crystal	system	theory	remark	result
polar o-phase (Pca21) ZrO$_{2}$ (011) film with 8 layers of metal ions and vacuum on both sides	P$_{s}$ along c, 1 × (OH⁻ on the + face, H⁺ on the − face) adsorbed per cell of area 38 Å²	r2SCAN+rVV10	not checked against measurements	spacing between cation layers 1 and 2 (counted from the polarization's positive face) 1.390 Å; spacing between cation layers 2 and 3 (counted from the polarization's positive face) 1.993 Å; spacing between cation layers 3 and 4 (counted from the polarization's positive face) 1.733 Å; spacing between cation layers 4 and 5 (counted from the polarization's positive face) 1.845 Å; spacing between cation layers 5 and 6 (counted from the polarization's positive face) 1.749 Å; spacing between cation layers 6 and 7 (counted from the polarization's positive face) 1.883 Å
polar o-phase (Pca21) Hf$_{0.5}$Zr$_{0.5}$O$_{2}$ (111) film with 5 layers of metal ions and vacuum on both sides	c-axis polarization, alternating hafnium and zirconium planes, NH$_{3}$ uptake of 1 per 45 Å² per side	r2SCAN+rVV10	not checked against measurements	spacing between cation layers 1 and 2 (counted from the polarization's positive face) 2.911 Å; spacing between cation layers 2 and 3 (counted from the polarization's positive face) 2.970 Å; spacing between cation layers 3 and 4 (counted from the polarization's positive face) 2.968 Å; spacing between cation layers 4 and 5 (counted from the polarization's positive face) 2.958 Å
unsupported ($\bar{1}$01) nanosheet comprising 8 cationic layers of m-HfO$_{2}$ (P21/c)	pristine surface, (2×1) cell	r2SCAN+rVV10	not checked against measurements	spacing between cation layers 1 and 2 (counted from the surface, mean of both faces) 1.786 Å; spacing between cation layers 2 and 3 (counted from the surface, mean of both faces) 1.952 Å; spacing between cation layers 3 and 4 (counted from the surface, mean of both faces) 1.984 Å; spacing between cation layers 4 and 5 (counted from the surface, mean of both faces) 1.943 Å